Simulation summary

gas-phase ion-pair dissociation e⁻ + TaFCl4 → TaCl4⁺ + F⁻ + e⁻ by r2SCAN-D4//ωB97X-D3(BJ) (remark: not checked against measurements) → Eth (thermochemical, 0 K) 9.24 eV
gas-phase ion-pair dissociation e⁻ + SnCl(NH2)2 → Sn(NH2)2⁺ + Cl⁻ + e⁻ by r2SCAN-D4//ωB97X-D3(BJ) (remark: not checked against measurements) → Eth (thermochemical, 0 K) 7.02 eV
gas-phase ion-pair dissociation e⁻ + WHF → WH⁺ + F⁻ + e⁻ by B2GP-PLYP-D3(BJ)//ωB97X-D3(BJ) (remark: not checked against measurements) → Eth (thermochemical, 0 K) 10.23 eV
the gas-phase dissociative electron attachment e⁻ + CoCl2(NH2) → CoCl(NH2)⁻ + Cl by PBE0-D3(BJ)//ωB97X-D3(BJ) (remark: not checked against measurements) → Eth (thermochemical, 0 K) 0.78 eV
gas-phase ion-pair formation e⁻ + GaMe2(NiPr2) → GaMe2⁻ + NiPr2⁺ (rearranged) + e⁻ by r2SCAN-D4//ωB97X-D3(BJ) (remark: not checked against measurements) → Eth (thermochemical, 0 K) 7.46 eV
gas-phase dissociative electron attachment e⁻ + Ir(allyl)(CO) → Ir(CO) + allyl⁻ by r2SCAN-D4//ωB97X-D3(BJ) (remark: not checked against measurements) → Eth (thermochemical, 0 K) 2.54 eV
gas-phase electron-impact dissociative ionization e + CHClBrI → CHBrI⁺ + Cl + 2e by CCSD(T)//ωB97X-D3(BJ) → Eth (thermochemical, 0 K) 11.01 eV
the gas-phase dissociative ionization e⁻ + P(OEt)3 → P(OEt)2⁺ + OEt + 2 e⁻ by B2GP-PLYP-D3(BJ)//ωB97X-D3(BJ) (remark: not checked against measurements; a structure keeps a stray imaginary mode) → Eth (thermochemical, 0 K) 10.08 eV